Simulation summary

Crystal & System & Functional & Remark & O 1s binding energy shift without final-state effects, relative to the O average in the defect-free film [eV] & O 1s binding energy shift in the initial-state approximation, relative to the same atom without the defect [eV] \\
\hline
amorphous mixed oxide of indium, gallium and zinc in the atomic proportions 2:1:3 & O atom (bonded to 4 Zn; 3.73 Å from the defect) at an O vacancy holding two H (charge +2; as one H on metal and a hydroxyl; the missing O was bonded to 1 Ga and 3 Zn; nearest metals Zn at 1.9 Å, Zn at 2.0 Å, Zn at 2.3 Å, Ga at 3.1 Å and Zn at 3.4 Å) & DFT-r2SCAN & not checked against measurements; a learned potential made the glass; without the cell's charged background, about 0.2 eV higher per unit of positive charge; with the core hole its sign may differ & 0.14 & 0.10 \\
amorphous In-Ga oxide (In:Ga = 1:2) & O atom (bonded to 1 In and 2 Ga; to 1 In and 3 Ga without the defect; 3.33 Å from the defect) at an O vacancy holding one H (charge +1; as H on metal; the missing O was bonded to 1 In and 2 Ga; nearest metals Ga at 1.8 Å, Ga at 1.9 Å, In at 2.1 Å, Ga at 3.0 Å and Ga at 3.3 Å) & DFT-r2SCAN & not checked against measurements; a learned potential made the glass; without the cell's charged background, about 0.2 eV higher per unit of positive charge; with the core hole its sign may differ & -0.38 & -0.28 \\
amorphous mixed oxide of indium, gallium and zinc in the atomic proportions 1:2:1 & O atom (bonded to 2 In and 1 Ga; 2.86 Å from the defect) at an O vacancy with two H 2.2 and 4.7 Å away (charge +2; as one H on metal and a hydroxyl; the missing O was bonded to 2 In, 1 Ga and 1 Zn; the metals nearest to the vacant site are Zn at 2.0 Å, Ga at 2.1 Å, In at 2.5 Å, In at 2.9 Å and Ga at 3.2 Å) & DFT-r2SCAN & not checked against measurements; a learned potential made the glass; without the cell's charged background, about 0.2 eV higher per unit of positive charge; with the core hole its sign may differ & -0.45 & 0.10 \\
InGaZnO$_4$ in the amorphous state & O atom (bonded to 3 In and 1 Ga; 3.39 Å from the defect) at an O vacancy holding one H (charge -1; as H on metal; the missing O was bonded to 1 In, 1 Ga and 1 Zn; nearest metals Ga at 1.7 Å, Zn at 1.7 Å, In at 2.4 Å, Ga at 2.6 Å and In at 2.9 Å) & DFT-r2SCAN & not checked against measurements; a learned potential made the glass; it may ionize in a larger cell; metals trap two of the electrons, and in HSE06 such forms are almost never as stable as charge +1; without the cell's charged background, about 0.2 eV higher per unit of positive charge; with the core hole its sign may differ & 0.17 & -0.03 \\
amorphous In-Ga-O with In:Ga = 2:1 & O atom (bonded to 1 In and 2 Ga; 3.83 Å from the defect) at an O vacancy (charge +2; the missing O was bonded to 3 In; nearest metals In at 1.8 Å, In at 2.1 Å, In at 2.5 Å, In at 3.3 Å and Ga at 3.3 Å) & DFT-r2SCAN & not checked against measurements; a learned potential made the glass; includes a lasting rearrangement of the glass; without the cell's charged background, about 0.2 eV higher per unit of positive charge; with the core hole its sign may differ & -0.26 & -0.13 \\
amorphous In-Ga-O with In:Ga = 1:1 & O atom (bonded to 2 In and 1 Ga; 3.07 Å from the defect) at interstitial H (charge +1; as a hydroxyl; nearest metals Ga at 2.4 Å, In at 2.6 Å, In at 2.6 Å, In at 2.7 Å and In at 2.9 Å) & DFT-r2SCAN & not checked against measurements; a learned potential made the glass; without the cell's charged background, about 0.2 eV higher per unit of positive charge; with the core hole its sign may differ & 0.11 & 0.24 \\
amorphous Ga-Zn-O with Ga:Zn = 2:1 & O atom (bonded to 3 Ga; 2.49 Å from the defect) at an O vacancy (charge +2; the missing O was bonded to 2 Ga and 1 Zn; nearest metals Ga at 1.8 Å, Zn at 2.3 Å, Ga at 2.4 Å, Ga at 3.1 Å and Ga at 3.1 Å) & DFT-r2SCAN & not checked against measurements; a learned potential made the glass; without the cell's charged background, about 0.2 eV higher per unit of positive charge; with the core hole its sign may differ & 0.65 & 0.29 \\
amorphous In-Ga-Zn oxide (In:Ga:Zn = 1:4:1) & O atom (bonded to 1 In, 2 Ga and 1 Zn; 3.99 Å from the defect) at an O vacancy (charge 0; the missing O was bonded to 3 In and 1 Ga; nearest metals Ga at 1.6 Å, In at 1.8 Å, In at 2.6 Å, In at 2.7 Å and Ga at 3.2 Å) & DFT-r2SCAN & not checked against measurements; a learned potential made the glass; with the core hole its sign may differ & 0.72 & 0.03 \\